When the (10-10) surface of Hf2Zr7 (P-62m) (7.5 Å film) is calculated with HSE12s, the density of states within about 0.2 eV of the Fermi level is 1.382 states/eV per atom.
We ran r2SCAN on MnPRh(010) surface (Pnma) (d_slab = 3.6 Å) and found that its density of states within about 0.2 eV of the Fermi level is 0.391 states/eV per atom, its spin polarisation near the Fermi level is 22.27 % and its largest spin moment on one atom is 4.166 μB.
We ran HSE06 on Ag7Cu2(100) surface (P-1) (d_slab = 19.2 Å) (remark: doubtful: a label or description may not fit the structure that was computed) and found that its density of states within about 0.2 eV of the Fermi level is 0.220 states/eV per atom.
When a (010) film of W5Ag (about 14 Å thick ({100} on the underlying cubic axes)) is calculated with LDA, the density of states within about 0.2 eV of the Fermi level is 0.980 states/eV per atom.
We ran PBEsol on a (110) slab of SnTi3 (roughly 10 Å in thickness, outermost Sn sites occupied by In) and found that its density of states within about 0.2 eV of the Fermi level is 1.377 states/eV per atom, its spin polarisation near the Fermi level is 8.55 % and its largest spin moment on one atom is 0.686 μB.
When Hf5NiRu4 (P4/mmm) is calculated with r²SCAN+rVV10, the density of states within about 0.2 eV of the Fermi level is 0.559 states/eV per atom.
We ran r2SCAN on AuPt2Zn6(010) surface (C2/m) (d_slab = 3.8 Å) and found that its density of states within about 0.2 eV of the Fermi level is 0.306 states/eV per atom.
When In6MgSn2(11-20) surface (P-3m1) (d_slab = 7.8 Å) is calculated with HSE06 (remark: doubtful), the density of states within about 0.2 eV of the Fermi level is 0.334 states/eV per atom.
We ran HSE06 on the (010) surface of ZnAl3 (C2/m) (5.6 Å film) and found that its density of states within about 0.2 eV of the Fermi level is 0.396 states/eV per atom.
When a (0001) film of Ru4Co (about 11 Å thick ({111} on the underlying cubic axes), with Ir for the outermost Ru) is calculated with PBEsol+SOC, the density of states within about 0.2 eV of the Fermi level is 1.359 states/eV per atom, the largest spin moment on one atom is 1.026 μB and the largest orbital moment on one atom, in size is 0.053 μB.
When the (10-10) surface of Sr6Pt2Au (P-31m) (12.9 Å film) is calculated with PBEsol (remark: doubtful), the density of states within about 0.2 eV of the Fermi level is 0.511 states/eV per atom.
We ran PBEsol on Ta2Pd (Fmmm) and found that its density of states within about 0.2 eV of the Fermi level is 0.751 states/eV per atom, its mean Fermi velocity is 4.629 10⁵ m/s, its shear modulus (Hill average) is 67.08 GPa, its Young's modulus (Hill average) is 182.6 GPa, its Poisson's ratio (Hill average) is 0.361 and its longitudinal speed of sound in a polycrystal is 4.425 km/s.